Calculated properties

Q: What does PET-OMat-S (machine-learned potential) give for a neutral Cd-on-Zn antisite defect (Cd_Zn) in MgCdZnO3 (C2/m) (supercell size: 36 atoms, reference: pure elements)?
A: The ΔEf is 0.95 eV.

Q: What does MACE-MPA-0 (machine-learned potential) give for a neutral O vacancy defect (Vac_O) in Ti3ZnO (Cmcm) (supercell size: 30 atoms, reference: pure elements)?
A: The ΔEf is 5.88 eV.

Task: estimate the PBEsol result for a neutral Mg-on-Hg antisite defect (Mg_Hg) (next to 3 S and 1 Se) in MgHg3S3Se (R3m) (supercell size: 32 atoms, reference: pure elements).
Answer: ΔEf -2.26 eV

Q: What does r²SCAN give for neutral interstitial In (In_i) in In5AlN5As (P3m1) (supercell size: 36 atoms, reference: pure elements)?
A: The ΔEf is 1.22 eV.